## AuK2 (No. 225)
PBE results
highest magnetic moment on any atom: 0.06 μ_B
saturation magnetization: 0.05 T
modulus of the electron spin polarization P(EF): 20 %
min(E_non-FM) − EFM: 17 meV per magnetic atom

## La3Si2 (No. 65)
r²SCAN results
remark: the magnetic order is undecided
highest magnetic moment on any atom: 0.23 μ_B
saturation magnetization: 0.00 T
modulus of the electron spin polarization P(EF): 0.0 %
min(E_non-FM) − EFM: -0.7 meV per magnetic atom

## ZrCo2Ge2 (I4/mmm)
r²SCAN results
highest magnetic moment on any atom: 0.61 μ_B
saturation magnetization: 0.00 T
modulus of the electron spin polarization P(EF): 0.0 %
min(E_non-FM) − EFM: -6 meV per magnetic atom

## NiCa2As (No. 38)
r²SCAN results
highest magnetic moment on any atom: 0.08 μ_B
saturation magnetization: 0.05 T
modulus of the electron spin polarization P(EF): 9 %

## EuSnBr4 (R-3m)
r²SCAN+rVV10 results
remark: the magnetic order is undecided
highest magnetic moment on any atom: 6.88 μ_B
saturation magnetization: 0.39 T
modulus of the electron spin polarization P(EF): 77 %
min(E_non-FM) − EFM: 0.0 meV per magnetic atom

## CrNi2O3 (No. 71)
r²SCAN+U results
highest magnetic moment on any atom: 3.08 μ_B
saturation magnetization: 0.00 T
min(E_non-FM) − EFM: -120 meV per magnetic atom

## MnTbLiN2 (No. 156)
r²SCAN results
remark: 4f moments left out
highest magnetic moment on any atom: 3.70 μ_B
saturation magnetization: 0.00 T
min(E_non-FM) − EFM: -271 meV per magnetic atom

## Zr2CoH5 (P4/ncc)
r²SCAN results
highest magnetic moment on any atom: 1.06 μ_B
saturation magnetization: 0.22 T
modulus of the electron spin polarization P(EF): 10 %
min(E_non-FM) − EFM: 26 meV per magnetic atom

## Fe3U3Sb4 (No. 220)
r²SCAN results
highest magnetic moment on any atom: 2.53 μ_B
saturation magnetization: 0.00 T
modulus of the electron spin polarization P(EF): 100 %

## GaRhTi (No. 194)
r²SCAN+rVV10 results
highest magnetic moment on any atom: 0.32 μ_B
saturation magnetization: 0.00 T
modulus of the electron spin polarization P(EF): 0.0 %
min(E_non-FM) − EFM: -11 meV per magnetic atom

## V2CS (No. 194)
r²SCAN results
remark: the magnetic order is undecided
highest magnetic moment on any atom: 0.40 μ_B
saturation magnetization: 0.00 T
modulus of the electron spin polarization P(EF): 0.0 %
min(E_non-FM) − EFM: -1.2 meV per magnetic atom

## ScMnCo3Si (P3m1)
r²SCAN results
highest magnetic moment on any atom: 3.13 μ_B
saturation magnetization: 0.80 T
modulus of the electron spin polarization P(EF): 100 %
min(E_non-FM) − EFM: 38.5 meV per magnetic atom

## MnZnO2 (No. 26)
r²SCAN+U results
highest magnetic moment on any atom: 4.02 μ_B
saturation magnetization: 0.00 T
min(E_non-FM) − EFM: -82 meV per magnetic atom

## MnZrSi (No. 62)
r²SCAN results
highest magnetic moment on any atom: 3.23 μ_B
saturation magnetization: 0.00 T
modulus of the electron spin polarization P(EF): 0.0 %
min(E_non-FM) − EFM: -71 meV per magnetic atom

## WZnMgN3 (No. 9)
r²SCAN results
remark: the magnetic order is undecided
highest magnetic moment on any atom: 0.14 μ_B
saturation magnetization: 0.07 T
modulus of the electron spin polarization P(EF): 50 %
min(E_non-FM) − EFM: 0.5 meV per magnetic atom

## VCrH4 (P4/mmm)
r²SCAN results
highest magnetic moment on any atom: 2.15 μ_B
saturation magnetization: 0.00 T
modulus of the electron spin polarization P(EF): 0.0 %